Computed values

Within GGA-PBEsol, ordered Zr0.5Ti0.5N (space group C2) is found to have a density of states N(E) averaged over approximately E_F ± 0.4 eV of 0.394 states/eV per atom.
Within GGA-PBE, Al3NiRu2 (space group Pmmm) (+1.5% uniaxial strain parallel to [100]) is found to have a density of states N(E) averaged over approximately E_F ± 0.4 eV of 0.367 states/eV per atom, a ΔE vs. the undeformed cell of 2.208 meV per atom and a uniaxial tensile stress (negative in compression) of 3.509 GPa.
Within GGA-PBE, Mn2Cu2AsSb (space group P2_1/m) (-4.5% [100] uniaxial strain, lateral dimensions fixed) is found to have a density of states N(E) averaged over approximately E_F ± 0.4 eV of 0.587 states/eV per atom, a spin polarization near the Fermi level of -35.08 %, a largest atomic spin magnetic moment of 3.389 μB, a ΔE vs. the undeformed cell of 18.67 meV per atom and a uniaxial tensile stress (negative in compression) of -8.561 GPa.
Within LAK, W12Pt2AgAl (space group P2/m) is found to have a density of states N(E) averaged over approximately E_F ± 0.4 eV of 0.658 states/eV per atom.